Calculations on a freestanding (100)-oriented HfO<sub>2</sub> thin film 6 cation layers thick, cut from the ferroelectric orthorhombic Pca2_1 phase (polar axis ∥ c, biaxial strain ε = +3%, uncapped) with HSE06 on r2SCAN+rVV10 geometries (remark: not checked against measurements; it may have no barrier to the lower form; only metastable; the k-mesh can miss a band edge) yield a bulk-referenced electron affinity (average of the two surfaces) of 2.63 eV.

Calculations on a free-standing (100) film of 6 cation layers cut from monoclinic (P21/c) Hf0.5Zr0.5O2 (Hf and Zr in alternate planes, bare) with r2SCAN+rVV10 (remark: not checked against measurements; the k-mesh can miss a band edge) yield a bulk-referenced electron affinity (average of the two surfaces) of 3.56 eV.